Crystal & System & Functional & Remark & Result \\
\hline
an isolated pair of neutral Be and Ba atoms & lowest electronic state found, relative to the separate atoms & scalar-relativistic ωB97M-V & not checked against measurements & interaction potential at an internuclear distance of 0.4 Å 910.0 eV; interaction potential at an internuclear distance of 0.45 Å 680.6 eV; interaction potential at an internuclear distance of 0.5 Å 517.3 eV; interaction potential at an internuclear distance of 0.6 Å 308.1 eV; interaction potential at an internuclear distance of 0.7 Å 191.5 eV; interaction potential at an internuclear distance of 0.8 Å 125.5 eV \\
isolated neutral P–Mn diatomic system & lowest state found, E(AB) − E(A) − E(B) & scalar-relativistic Hartree-Fock & not checked against measurements & interaction potential at an internuclear distance of 1.1 Å 44.01 eV; interaction potential at an internuclear distance of 1.2 Å 30.02 eV; interaction potential at an internuclear distance of 1.3 Å 21.15 eV; interaction potential at an internuclear distance of 1.4 Å 15.16 eV; interaction potential at an internuclear distance of 1.5 Å 10.93 eV; interaction potential at an internuclear distance of 1.6 Å 7.465 eV \\
isolated neutral Rb–Au diatomic system & lowest state found, E(AB) − E(A) − E(B) & scalar-relativistic MP2 & not checked against measurements & interaction potential at an internuclear distance of 0.5 Å 3429.7 eV; interaction potential at an internuclear distance of 0.6 Å 1838.6 eV; interaction potential at an internuclear distance of 0.7 Å 1069.7 eV; interaction potential at an internuclear distance of 0.8 Å 647.7 eV; interaction potential at an internuclear distance of 0.9 Å 396.8 eV; interaction potential at an internuclear distance of 1 Å 246.1 eV \\
an isolated pair of neutral K and Te atoms & lowest electronic state found, relative to the separate atoms & scalar-relativistic MP2 & not checked against measurements & interaction potential at an internuclear distance of 1.2 Å 84.53 eV; interaction potential at an internuclear distance of 1.3 Å 57.77 eV; interaction potential at an internuclear distance of 1.4 Å 39.57 eV; interaction potential at an internuclear distance of 1.5 Å 27.31 eV; interaction potential at an internuclear distance of 1.6 Å 19.05 eV; interaction potential at an internuclear distance of 1.8 Å 9.277 eV \\
isolated neutral As–La diatomic system & lowest state found, E(AB) − E(A) − E(B) & scalar-relativistic ωB97M-V & not checked against measurements & interaction potential at an internuclear distance of 2.2 Å -2.529 eV \\
isolated neutral Te–I diatomic system & lowest state found, E(AB) − E(A) − E(B) & scalar-relativistic PBE0 & not checked against measurements & interaction potential at an internuclear distance of 2.4 Å -1.732 eV \\
isolated neutral C–Sb diatomic system & lowest state found, E(AB) − E(A) − E(B) & scalar-relativistic r²SCAN & not checked against measurements; the basis may hold a barely bound electron too tightly & interaction potential at an internuclear distance of 0.15 Å 10050.2 eV \\
an isolated pair of neutral N and As atoms & lowest electronic state found, relative to the separate atoms & scalar-relativistic MP2 & not checked against measurements & interaction potential at an internuclear distance of 0.4 Å 920.8 eV; interaction potential at an internuclear distance of 0.5 Å 477.2 eV; interaction potential at an internuclear distance of 0.6 Å 269.6 eV; interaction potential at an internuclear distance of 0.7 Å 162.6 eV; interaction potential at an internuclear distance of 0.8 Å 99.24 eV; interaction potential at an internuclear distance of 0.9 Å 58.09 eV \\
isolated neutral Tc–Ru diatomic system & lowest state found, E(AB) − E(A) − E(B) & scalar-relativistic LDA & not checked against measurements & interaction potential at an internuclear distance of 0.3 Å 11098.9 eV; interaction potential at an internuclear distance of 0.35 Å 7608.0 eV; interaction potential at an internuclear distance of 0.4 Å 5294.5 eV; interaction potential at an internuclear distance of 0.45 Å 3726.2 eV; interaction potential at an internuclear distance of 0.5 Å 2710.2 eV; interaction potential at an internuclear distance of 0.6 Å 1538.5 eV \\
an isolated pair of neutral Li and Ru atoms & lowest electronic state found, relative to the separate atoms & scalar-relativistic PBE0 & not checked against measurements & interaction potential at an internuclear distance of 0.1 Å 8969.3 eV; interaction potential at an internuclear distance of 0.125 Å 6180.6 eV; interaction potential at an internuclear distance of 0.15 Å 4471.4 eV; interaction potential at an internuclear distance of 0.2 Å 2617.8 eV; interaction potential at an internuclear distance of 0.25 Å 1700.0 eV; interaction potential at an internuclear distance of 0.3 Å 1158.1 eV \\
isolated neutral Cs–Os diatomic system & lowest state found, E(AB) − E(A) − E(B) & scalar-relativistic r²SCAN & not checked against measurements & interaction potential at an internuclear distance of 0.9 Å 520.0 eV; interaction potential at an internuclear distance of 1 Å 329.2 eV; interaction potential at an internuclear distance of 1.1 Å 210.1 eV \\
an isolated pair of neutral Ar and Cr atoms & lowest electronic state found, relative to the separate atoms & scalar-relativistic LDA & not checked against measurements & interaction potential at an internuclear distance of 3 Å -0.051 eV \\
isolated neutral As–Ir diatomic system & lowest state found, E(AB) − E(A) − E(B) & scalar-relativistic Hartree-Fock & not checked against measurements; lacks spin-orbit coupling, which matters here & interaction potential at an internuclear distance of 1.6 Å 11.22 eV; interaction potential at an internuclear distance of 1.8 Å 3.795 eV; interaction potential at an internuclear distance of 2 Å 0.827 eV \\
isolated neutral Na–Ge diatomic system & lowest state found, E(AB) − E(A) − E(B) & scalar-relativistic MP2 & not checked against measurements & interaction potential at an internuclear distance of 0.45 Å 959.8 eV; interaction potential at an internuclear distance of 0.5 Å 707.8 eV; interaction potential at an internuclear distance of 0.6 Å 415.0 eV; interaction potential at an internuclear distance of 0.7 Å 252.4 eV; interaction potential at an internuclear distance of 0.8 Å 150.7 eV; interaction potential at an internuclear distance of 0.9 Å 91.00 eV \\
an isolated pair of neutral C and Rh atoms & lowest electronic state found, relative to the separate atoms & scalar-relativistic CCSD(T) & not checked against measurements & interaction potential at an internuclear distance of 0.15 Å 8896.3 eV; interaction potential at an internuclear distance of 0.2 Å 5252.7 eV; interaction potential at an internuclear distance of 0.25 Å 3322.5 eV; interaction potential at an internuclear distance of 0.3 Å 2175.8 eV; interaction potential at an internuclear distance of 0.35 Å 1475.4 eV; interaction potential at an internuclear distance of 0.4 Å 1035.9 eV \\
isolated neutral Ar–Kr diatomic system & lowest state found, E(AB) − E(A) − E(B) & scalar-relativistic PBE0 & the same calculation in r2SCAN missed its lab check on noble gases' repulsion below 80 eV & interaction potential at an internuclear distance of 0.5 Å 1244.9 eV; interaction potential at an internuclear distance of 0.6 Å 709.4 eV; interaction potential at an internuclear distance of 0.7 Å 444.0 eV; interaction potential at an internuclear distance of 0.8 Å 294.4 eV; interaction potential at an internuclear distance of 0.9 Å 199.8 eV; interaction potential at an internuclear distance of 1 Å 136.5 eV \\
isolated neutral Mg–Ru diatomic system & lowest state found, E(AB) − E(A) − E(B) & scalar-relativistic r²SCAN & not checked against measurements & interaction potential at an internuclear distance of 1.1 Å 57.98 eV; interaction potential at an internuclear distance of 1.2 Å 37.12 eV; interaction potential at an internuclear distance of 1.3 Å 24.20 eV; interaction potential at an internuclear distance of 1.4 Å 15.59 eV; interaction potential at an internuclear distance of 1.5 Å 9.923 eV; interaction potential at an internuclear distance of 1.6 Å 6.219 eV \\
isolated neutral H–Bi diatomic system & lowest state found, E(AB) − E(A) − E(B) & scalar-relativistic Hartree-Fock & not checked against measurements; lacks spin-orbit coupling, which matters here & interaction potential at an internuclear distance of 1.1 Å 7.610 eV; interaction potential at an internuclear distance of 1.2 Å 4.068 eV; interaction potential at an internuclear distance of 1.3 Å 1.771 eV; interaction potential at an internuclear distance of 1.4 Å 0.315 eV; interaction potential at an internuclear distance of 1.5 Å -0.568 eV \\
isolated neutral Al–Ir diatomic system & lowest state found, E(AB) − E(A) − E(B) & scalar-relativistic MP2 & not checked against measurements; lacks spin-orbit coupling, which matters here & interaction potential at an internuclear distance of 1.5 Å 8.336 eV; interaction potential at an internuclear distance of 1.6 Å 3.671 eV; interaction potential at an internuclear distance of 1.8 Å -1.389 eV; interaction potential at an internuclear distance of 2 Å -3.413 eV \\
isolated neutral Cd–Xe diatomic system & lowest state found, E(AB) − E(A) − E(B) & scalar-relativistic LDA & not checked against measurements & interaction potential at an internuclear distance of 0.8 Å 728.9 eV; interaction potential at an internuclear distance of 0.9 Å 465.1 eV; interaction potential at an internuclear distance of 1 Å 295.3 eV; interaction potential at an internuclear distance of 1.1 Å 189.3 eV; interaction potential at an internuclear distance of 1.2 Å 123.5 eV; interaction potential at an internuclear distance of 1.3 Å 82.24 eV \\
isolated neutral Al–Hg diatomic system & lowest state found, E(AB) − E(A) − E(B) & scalar-relativistic Hartree-Fock & not checked against measurements & interaction potential at an internuclear distance of 0.6 Å 856.5 eV; interaction potential at an internuclear distance of 0.7 Å 512.8 eV; interaction potential at an internuclear distance of 0.8 Å 322.7 eV; interaction potential at an internuclear distance of 0.9 Å 206.9 eV; interaction potential at an internuclear distance of 1 Å 132.0 eV; interaction potential at an internuclear distance of 1.1 Å 84.74 eV \\
isolated neutral Al–Co diatomic system & lowest state found, E(AB) − E(A) − E(B) & scalar-relativistic Hartree-Fock & not checked against measurements & interaction potential at an internuclear distance of 1.6 Å 6.701 eV; interaction potential at an internuclear distance of 1.8 Å 3.592 eV; interaction potential at an internuclear distance of 2 Å 2.097 eV \\
isolated neutral S–Re diatomic system & lowest state found, E(AB) − E(A) − E(B) & scalar-relativistic CCSD(T) & not checked against measurements; lacks spin-orbit coupling, which matters here & interaction potential at an internuclear distance of 1.6 Å 3.418 eV; interaction potential at an internuclear distance of 1.8 Å -1.695 eV; interaction potential at an internuclear distance of 2 Å -3.203 eV \\
isolated neutral Br–In diatomic system & lowest state found, E(AB) − E(A) − E(B) & scalar-relativistic Hartree-Fock & not checked against measurements & interaction potential at an internuclear distance of 0.3 Å 10277.7 eV; interaction potential at an internuclear distance of 0.35 Å 6970.4 eV; interaction potential at an internuclear distance of 0.4 Å 4943.8 eV; interaction potential at an internuclear distance of 0.45 Å 3478.4 eV; interaction potential at an internuclear distance of 0.5 Å 2506.8 eV; interaction potential at an internuclear distance of 0.6 Å 1416.5 eV \\